Computed values

Within GGA-PBEsol, LaTiO$_{2}$Se in P4/mmm is found to have a lowest optical-branch frequency at the BZ center (negative for an imaginary mode) of -143.3 1/cm.
Within PET-OMAD-S (machine-learned potential), hexagonal HfB$_{2}$ (under 4 GPa pressure) is found to have a lowest optical-branch frequency at the BZ center (negative for an imaginary mode) of 426.8 1/cm.
ordered Ta$_{0.2}$Nb$_{0.8}$As in C2/m was studied in MACE-MPA-0 (machine-learned potential), where its lowest optical-branch frequency at the BZ center (negative for an imaginary mode) equals -25.93 1/cm.
GaAlP2 in P3m1 was studied in revPBE, where its lowest optical-branch frequency at the BZ center (negative for an imaginary mode) equals 92.08 1/cm.
Within SevenNet-l3i5 (machine-learned potential), YLuO3 in P3m1 is found to have a lowest optical-branch frequency at the BZ center (negative for an imaginary mode) of 112.3 1/cm.
In the lab, unstrained AlAs (F-43m) shows an electronic permittivity of 8.16 (300 K). zinc-blende AlAs in F-43m (+1.5% biaxial strain in the (001) plane) was studied in GGA-PBEsol, where its lowest optical-branch frequency at the BZ center (negative for an imaginary mode) equals 345.2 1/cm and its direction-averaged optical dielectric constant equals 9.693.
ordered Sr$_{0.5}$Ca$_{0.5}$SnO$_{3}$ in P4/mmm was studied in GGA-PBEsol, where its lowest optical-branch frequency at the BZ center (negative for an imaginary mode) equals -129.4 1/cm.
Within GGA-PBE, Ni$_{2}$MnGe in Fm$\bar{3}$m (with the lattice vectors of Ni$_{2}$MnSn) is found to have a lowest optical-branch frequency at the BZ center (negative for an imaginary mode) of 76.04 1/cm.